Computed values

* amorphous-phase InGaZnO4, In atom (neighbours O at 2.15, 2.17, 2.23 and 2.25 Å; nearest metal Ga at 2.96 Å; 3.87 Å from the defect) with the most spin in its sphere at an O vacancy holding one H (charge 0; as H on metal; the missing O was bonded to 2 In and 1 Ga; nearest metals Ga at 2.1 Å, Ga at 2.3 Å, In at 2.5 Å, In at 2.7 Å and In at 3.4 Å): HSE06 on r2SCAN geometries (remark: a learned potential made the glass; it may ionize in a larger cell; this form is never the stable one in HSE06) l = 0 component of the spin population in the atom's PAW augmentation sphere 0.255 electrons, p-electron spin moment of the atom within its PAW sphere 0.050 electrons, atomic d spin population ρd within the PAW radius 0.001 electrons